DFT results

Q: What does LDA give for a two-dimensional (2D) nanosheet of C2FeN2Te2 (C2/m) (layer count 2) (remark: doubtful)?
A: The theoretical E_gap is 0.7 eV.

Q: What does PBEsol give for Al2NbNi (I-4m2)?
A: The atomic volume is 14 Å3/atom.

Q: What does PBE give for TiNbC (P3m1)?
A: The unit-cell edge length a is 3.085 Å, the c-axis length is 4.939 Å, the ρ is 6.231 g/cm^3, the mean nearest-neighbor separation is 2.153 Å and the shortest nearest-neighbor distance is 2.138 Å.

Q: What does PW91 give for ordered NbAs0.5P0.5 (Imm2) (remark: doubtful)?
A: The density of electronic states g(E) within roughly 0.2 eV on either side of the Fermi level is 0.178 states/eV per atom and the mean Fermi speed is 3.064 10⁵ m/s.

Q: What does PBE give for the (100) face of Hf4N3 (I4/mmm) (11.3 Å slab)?
A: The surface energy σ is 1.5 J/m^2.

Q: What does PET-OMAD-S+D3(BJ) (machine-learned potential) give for GaAl3B2N6 (Cm)?
A: The B0 is 239 GPa.

Q: What does PET-OMat-S (machine-learned potential) give for orthorhombic MgN2Si (Pna2_1)?
A: The atomic volume is 11 Å3/atom.

Q: What does HSE06 give for parascandolaite (F3KMg)?
A: The theoretical E_gap is 9.2 eV.

Task: estimate the PBEsol result for the (010) face of Al3As3GaIn2P3 (Cm) (12.1 Å slab).
Answer: EA 4.2 eV

Task: estimate the PBEsol result for a neutral Hg-site vacancy in HgLi4Na2Pb (P4/mmm) (calculated in a cell of 32 atoms).
Answer: density of electronic states g(E) within roughly 0.4 eV on either side of the Fermi level 0.395 states/eV per atom

Task: estimate the revPBE result for Al4Ga2InO12Sc (P1).
Answer: hole conductivity effective mass (directional harmonic mean) 3.617 mₑ

Task: estimate the PBE+D4 result for the (010) face of Bi3S2SbTe4 (Cm) (4.2 Å slab).
Answer: EA 3.5 eV